[HSE06 ΔSCF on r2SCAN+rVV10 geometries] SiO₂ (amorphous, dried, strained and exposed Si, free OH: 1.4/nm²), C atom (in C11H13Hf; bonded to 3 H and Hf) of reacted HfCp2Me2 (split into C11H13Hf (on O) and CH3 (on Si)), coverage 0.69 per nm² (remark: not checked against measurements; one small patch, and a learned potential made the glass; the surface is metastable, as it has a lower form; other products may be lower): core-level C 1s binding-energy shift (relative to C bonded to 3 H and Hf in gaseous HfCp2Me2) = 0.17 eV
[r2SCAN ΔSCF on r2SCAN+rVV10 geometries] p(2×1)-O/Mo(110) (0.5 ML, threefold hollow), C atom (bonded to 2 H and 2 C; one of 2 alike) of intact adsorbed butanal, coverage 0.89 per nm² (remark: not checked against measurements): core-level C 1s binding-energy shift (relative to C bonded to 2 H and 2 C in gaseous butanal, 1.52 and 1.52 Å from its heavy neighbours, after adding the adsorbate-free surface's work function) = -1.43 eV, initial-state part of the C 1s shift (relative to C bonded to 2 H and 2 C in gaseous butanal, 1.52 and 1.52 Å from its heavy neighbours, after adding the adsorbate-free surface's work function) = 0.49 eV, final-state (screening) part of the C 1s shift (relative to C bonded to 2 H and 2 C in gaseous butanal, 1.52 and 1.52 Å from its heavy neighbours, after adding the adsorbate-free surface's work function) = -1.92 eV
[PBEsol ΔSCF on r2SCAN+rVV10 geometries] bare Ru(0001), C atom (bonded to 3 H and C; C-C 1.51 Å) of intact adsorbed Si(OEt)4, coverage 0.99 per nm² (remark: not checked against measurements; a charge-transfer final state, so the main line may lie higher): core-level C 1s binding-energy shift (relative to C bonded to 3 H and C in gaseous Si(OEt)4, after adding the adsorbate-free surface's work function) = 1.34 eV
[HSE06 ΔSCF on r2SCAN+rVV10 geometries] hydroxylated (1̄11) surface of monoclinic HfO₂ with 2.3 terminal and 2.3 bridging OH groups per nm², C atom (in C13H17HfO; bonded to 3 C and Hf; one of 2 alike) of the adsorbed product of the step O-H* + Hf(MeCp)2Me(OMe) → O-Hf(MeCp)2(OMe)* + CH4, coverage 0.76 per nm² (remark: not checked against measurements; the product may have lower forms): core-level C 1s binding-energy shift (relative to C bonded to 3 C and Hf in gaseous Hf(MeCp)2Me(OMe)) = -0.04 eV
[PBEsol ΔSCF on r2SCAN+rVV10 geometries] 0.25 ML O(fcc)/Ir(111)-(2×2), C atom (in C14H17Ru; bonded to 3 C and Ru; one of 2 alike) of the adsorbed product of the step Ru(EtCp)2 → C14H17Ru* + H* (Ru(EtCp)2 dissociates at a C-H bond of an ethyl's CH3), coverage 0.98 per nm² (remark: not checked against measurements; the product may have lower forms): core-level C 1s binding-energy shift (relative to C bonded to 3 C and Ru in gaseous Ru(EtCp)2, after adding the adsorbate-free surface's work function) = -0.15 eV
[PBEsol ΔSCF on r2SCAN+rVV10 geometries] hydroxyl-terminated α-Al₂O₃(0001) at a bridging OH coverage of 15.3 nm⁻², C atom (in C8H8O2Ru; bonded to H, 2 C and Ru; C-C 1.41 to 1.45 Å, C-Ru 2.19 Å; one of 2 alike) of the adsorbed product of the step Ru(chd)(CO)3 → Ru(chd)(CO)2* + CO (chd = 1,3-cyclohexadiene), coverage 0.73 per nm² (remark: not checked against measurements; the product may have lower forms): core-level C 1s binding-energy shift (relative to C bonded to H, 2 C and Ru in gaseous Ru(chd)(CO)3, 1.43, 1.51 and 2.22 Å from its heavy neighbours) = -0.92 eV
[HSE06 ΔSCF on r2SCAN+rVV10 geometries] Si(100)-(2×1) with two H atoms per dimer, one at each end, C atom (in CH3; bonded to 3 H, and to Si of the surface) of reacted GaMe3 (split into C2H6Ga (on Si) and CH3 (on Si)), coverage 0.85 per nm² (remark: not checked against measurements; other products may be lower): core-level C 1s binding-energy shift (relative to C bonded to 3 H and Ga in gaseous GaMe3) = -0.49 eV
[PBEsol ΔSCF on r2SCAN+rVV10 geometries] bare Rh(111) slab, C atom (bonded to 3 H and C) of intact adsorbed BuSH, coverage 1.01 per nm² (remark: not checked against measurements; at best metastable, as a reacted form is lower): core-level C 1s binding-energy shift (relative to C bonded to 3 H and C in gaseous BuSH, after adding the adsorbate-free surface's work function) = -1.13 eV
[RPBE ΔSCF on r2SCAN+rVV10 geometries] bare W(110), C atom (in C2H5O; bonded to 3 H and C) of reacted Si(OEt)4 (split into C6H15O3Si (on W) and C2H5O (on W)), coverage 0.88 per nm² (remark: not checked against measurements; other products may be lower): core-level C 1s binding-energy shift (relative to C bonded to 3 H and C in gaseous Si(OEt)4, after adding the adsorbate-free surface's work function) = -0.68 eV
[RPBE ΔSCF on r2SCAN+rVV10 geometries] bare TiN(100), C atom (bonded to O and Ru, and to Ti of the surface; one of 2 alike) of intact adsorbed tricarbonyl(2,3-dimethylbutadiene)ruthenium, coverage 0.86 per nm² (remark: not checked against measurements): core-level C 1s binding-energy shift (relative to C bonded to O and Ru in gaseous Ru(dmbd)(CO)3, after adding the adsorbate-free surface's work function) = -4.68 eV
[r2SCAN ΔSCF on r2SCAN+rVV10 geometries] bare RuAl(110), C atom (in C4H10AlO; bonded to H, O and 2 C) of reacted AlMe2(OiPr) (split into C4H10AlO (on Al and Ru) and CH3 (on Ru)), coverage 1.00 per nm² (remark: not checked against measurements; other products may be lower): core-level C 1s binding-energy shift (relative to C bonded to H, O and 2 C in gaseous AlMe2(OiPr), after adding the adsorbate-free surface's work function) = -0.50 eV, initial-state part of the C 1s shift (relative to C bonded to H, O and 2 C in gaseous AlMe2(OiPr), after adding the adsorbate-free surface's work function) = 1.58 eV, final-state (screening) part of the C 1s shift (relative to C bonded to H, O and 2 C in gaseous AlMe2(OiPr), after adding the adsorbate-free surface's work function) = -2.08 eV
[HSE06 ΔSCF] nitrided SiO₂ on the (0001) and (000-1) faces of 4H-SiC, C atom (bonded to 4 Si at 1.85 to 1.97 Å; 3.7 Å from the defect's centre; 3.9 Å into the 4H-SiC from the interface at the Si face (0001) of 4H-SiC) at interstitial H (charge -1; 2.5 Å into the 4H-SiC from the interface at the Si face (0001) of 4H-SiC) in a stack (remark: atoms' shifts narrowly missed their lab check; one small model of the interface): core-level C 1s binding-energy shift (relative to the mean line inside the 4H-SiC without the defect) = -0.83 eV
[PBEsol ΔSCF on r2SCAN+rVV10 geometries] β-Si₃N₄ (0001) with surface densities of 6.0 nm⁻² for NH₂ and 6.0 nm⁻² for NH, C atom (in C4H8O; bonded to 2 H and 2 C; one of 2 alike) of reacted butanal (turned into C4H10NO (with NH2 from the slab, on Si)), coverage 0.67 per nm² (remark: not checked against measurements; other products may be lower): core-level C 1s binding-energy shift (relative to C bonded to 2 H and 2 C in gaseous butanal, 1.52 and 1.52 Å from its heavy neighbours) = -1.63 eV
[r2SCAN ΔSCF] 4H-silicon carbide (P6₃mc, no. 186), C-B pair (Cᵢ–B_C), 4H polytype, charge -1, on the C site with 4 Si at 1.89 Å, atom: C with 1 B at 1.45 Å and 3 Si at 1.78 to 1.93 Å, part of the defect (remark: such values missed their lab check): core-level C 1s binding-energy shift (relative to the mean over C's sites in the perfect crystal) = -1.89 eV, initial-state part of the C 1s shift (relative to the mean over C's sites in the perfect crystal) = -1.79 eV, final-state (screening) part of the C 1s shift (relative to the mean over C's sites in the perfect crystal) = -0.10 eV
[r2SCAN ΔSCF on r2SCAN+rVV10 geometries] pristine CoSi₂(111) terminated by a complete Si–Co–Si triple layer, C atom (in C2H5Zn; bonded to 2 H, C and Zn) of reacted ZnEt2 (split into C2H5Zn (on Co and Si) and C2H5 (on Si)), coverage 0.91 per nm² (remark: not checked against measurements; other products may be lower): core-level C 1s binding-energy shift (relative to C bonded to 2 H, C and Zn in gaseous ZnEt2, after adding the adsorbate-free surface's work function) = -1.67 eV, initial-state part of the C 1s shift (relative to C bonded to 2 H, C and Zn in gaseous ZnEt2, after adding the adsorbate-free surface's work function) = 0.75 eV, final-state (screening) part of the C 1s shift (relative to C bonded to 2 H, C and Zn in gaseous ZnEt2, after adding the adsorbate-free surface's work function) = -2.42 eV
[HSE06 ΔSCF on r2SCAN+rVV10 geometries] bare a-InGaZnO₄, C atom (bonded to 3 H and C; C-C 1.52 Å) of intact adsorbed AlMe2(OiPr), coverage 0.86 per nm² (remark: not checked against measurements; one small patch, and a learned potential made the glass): core-level C 1s binding-energy shift (relative to C bonded to 3 H and C in gaseous AlMe2(OiPr)) = -0.24 eV
[RPBE ΔSCF on r2SCAN+rVV10 geometries] pristine (010) facet of Pnma NiSi (smallest lattice constant b), C atom (bonded to 2 H, O and C) of intact adsorbed EtOH, coverage 0.89 per nm² (remark: not checked against measurements; the thin slab distorts; the surface is metastable, as it has a lower form): core-level C 1s binding-energy shift (relative to C bonded to 2 H, O and C in gaseous EtOH, after adding the adsorbate-free surface's work function) = -0.74 eV